DFT results

## WMoSSe$_{3}$ [No. 10], two-dimensional structure, 2 layers
rVV10 results
electron affinity: 4.33 eV

## LiVSi$_{2}$O$_{6}$ pyroxene (110), 12.5 Å film
HSE06 results
electron affinity: 3.68 eV

## SnAt$_{2}$, indium substitutional on tin ($\mathrm{In_{Sn}}$) in a sheet, 1 in 12
HISS results
electron affinity: 4.62 eV

## FrNa$_{2}$Bi intermetallic, (010)-oriented film, about 8 Å thick (on the ordered crystal's own axes), with K for the outermost Na
PBEsol results
electron affinity: 1.92 eV

## BaSrCa2Sb2O [I4mm], (100) surface, 4.8 Å film
HISS results
electron affinity: 1.49 eV

## SrFeO6I [P312], (11-20) surface, 10.4 Å film
BLYP results
remark: not the ground state
electron affinity: 4.88 eV

## cesium ruthenium oxide (Cs$_{4}$RuO$_{4}$) [No. 12], (010)-oriented surface, 9.9 Å film
HISS results
electron affinity: 2.08 eV

## SnSeS, two-dimensional structure
LDA results
electron affinity: 5.51 eV

## Cd$_{5}$SSe$_{2}$Te$_{2}$ (010) [No. 8], 8.8 Å film
PBEsol+D3 results
electron affinity: 4.07 eV

## calcium thallium bromide (CaTlBr$_{3}$) [No. 11], two-dimensional structure, 2 layers
r2SCAN+rVV10 results
electron affinity: 2.42 eV

## GeSe, two-dimensional structure
PBEsol results
remark: doubtful
electron affinity: 3.47 eV

## LiAlP$_{2}$S$_{6}$, two-dimensional structure
PBEsol results
electron affinity: 3.69 eV

## ordered Si$_{0.5}$Sn$_{0.5}$ (001) [No. 58], 10.6 Å film, hydrogen-capped
LAK results
electron affinity: 3.16 eV

## Ag2SnSTe2 [Cmc21], (100) surface, 19.9 Å film
HSE06 results
electron affinity: 4.49 eV

## SbS$_{2}$, two-dimensional structure
HSE06 results
remark: doubtful: the cell's symmetry or starting geometry may have kept it from a lower structure
electron affinity: 3.08 eV

## calcium iodide (CaI$_{2}$) [No. 166], two-dimensional structure, 4 layers
HLE17 results
electron affinity: 3.85 eV

## WMo$_{3}$Se$_{4}$Te$_{4}$ [No. 8], two-dimensional structure, 2 layers
HLE16 results
remark: doubtful
electron affinity: 6.25 eV

## HgSe [Pmmn], (100) surface, 10.8 Å film
LDA results
electron affinity: 5.22 eV

## cadmium mercury sulfide (CdHg$_{2}$S$_{3}$) [No. 36], (100)-oriented surface, 18.6 Å film
PBEsol results
electron affinity: 4.97 eV

## Ba$_{2}$MgAsSb, (100)-oriented film, about 10 Å thick (on the ordered crystal's own axes)
HSE12s results
electron affinity: 2.56 eV

## beta-cristobalite-type GeO2 [I-42d], (110) surface, 9.0 Å film
PBEsol results
electron affinity: 5.99 eV

## LiNbO3-type MgTiO$_{3}$ (11-20) [No. 161], 5.1 Å film
PBEsol results
electron affinity: 3.34 eV

## Hf2S3Se [P21/m], sheet, 1 layer
LDA results
electron affinity: 5.39 eV

## magnesium cadmium zinc selenide (MgCdZn$_{2}$Se$_{4}$) [No. 8], (010)-oriented surface, 10.3 Å film
HSE06 results
electron affinity: 3.63 eV